First-principles data

We ran LDA on CGePbSi in P3m1 (under 1.5 GPa) and found that its D(E) averaged from about 0.4 eV below to about 0.4 eV above E$_{F}$ is 0.209 states/eV per atom. We ran PBE on RhRu$_{5}$ in Pmm2 (-1% isotropic strain within the (001) plane) and found that its D(E) averaged from about 0.4 eV below to about 0.4 eV above E$_{F}$ is 0.894 states/eV per atom, its energy relative to the unstrained structure is 5.736 meV per atom and its mean in-plane stress σ$_{∥}$ (positive = tensile) is -6.780 GPa. When Ge$_{3}$Mo$_{2}$Si in Pm (under 10 GPa) is calculated with PBEsol, the D(E) averaged from about 0.4 eV below to about 0.4 eV above E$_{F}$ is 0.124 states/eV per atom. We ran PBEsol on Fe$_{3}$Ni$_{5}$Pt$_{4}$ in Amm2 (remark: doubtful: the average over energy may be far from the value at the Fermi level itself, and can even change the other way) and found that its D(E) averaged from about 0.4 eV below to about 0.4 eV above E$_{F}$ is 0.948 states/eV per atom. We ran PBE on LiMn2Te4 in Fd-3m (no spin) (remark: doubtful) and found that its D(E) averaged from about 0.4 eV below to about 0.4 eV above E$_{F}$ is 1.697 states/eV per atom and its ΔE vs. FM start is 1118 meV per Mn atom. We ran PBEsol on CNb$_{2}$ in Pnma (under biaxial strain of +2.25% in the (001) plane, other dimensions fixed) and found that its D(E) averaged from about 0.4 eV below to about 0.4 eV above E$_{F}$ is 0.483 states/eV per atom, its energy relative to the unstrained structure is 22.87 meV per atom and its mean in-plane stress σ$_{∥}$ (positive = tensile) is 11.88 GPa. We ran PBE on In5Bi3 in I4/mcm (at 4 GPa) and found that its D(E) averaged from about 0.4 eV below to about 0.4 eV above E$_{F}$ is 0.488 states/eV per atom. We ran PBEsol on Hf2ZrNbO8 in P-4m2 (remark: doubtful) and found that its D(E) averaged from about 0.4 eV below to about 0.4 eV above E$_{F}$ is 0.258 states/eV per atom.